* Ga4AlBN6 in P3m1: DFT-PBEsol (remark: doubtful: the cell is unstable against strain in DFT) elastic stiffness coefficient c<sub>44</sub> 93.68 GPa, Poisson's ratio from the Hill-averaged bulk and shear moduli 0.350, empirical Vickers hardness estimate 10.34 GPa, polycrystalline longitudinal sound velocity 7.430 km/s, aggregate shear-wave velocity V<sub>S</sub> 3.569 km/s, θ<sub>D</sub> from elastic constants 548.8 K
* Be<sub>3</sub>Zn<sub>3</sub>Se<sub>4</sub>Te<sub>2</sub> in P3m1: SevenNet-0 (machine-learned potential) elastic stiffness coefficient c<sub>44</sub> 19.10 GPa, Poisson's ratio from the Hill-averaged bulk and shear moduli 0.339, polycrystalline longitudinal sound velocity 4.309 km/s, aggregate shear-wave velocity V<sub>S</sub> 2.126 km/s, θ<sub>D</sub> from elastic constants 252.6 K
* GdNiGe in P6<sub>3</sub>/mmc: PET-OMat-S (machine-learned potential) (remark: doubtful: it relaxed to a cell whose proportions differ from the given one's by over 8%) elastic stiffness coefficient c<sub>44</sub> 38.91 GPa, Poisson's ratio from the Hill-averaged bulk and shear moduli 0.350, polycrystalline longitudinal sound velocity 3.756 km/s, aggregate shear-wave velocity V<sub>S</sub> 1.806 km/s, θ<sub>D</sub> from elastic constants 226.0 K
* InGa<sub>6</sub>N<sub>7</sub> in R3m: PET-OMAD-S+D3(BJ) (machine-learned potential) elastic stiffness coefficient c<sub>44</sub> 74.27 GPa, Poisson's ratio from the Hill-averaged bulk and shear moduli 0.285, empirical Vickers hardness estimate 13.38 GPa, polycrystalline longitudinal sound velocity 6.799 km/s, aggregate shear-wave velocity V<sub>S</sub> 3.726 km/s, θ<sub>D</sub> from elastic constants 544.3 K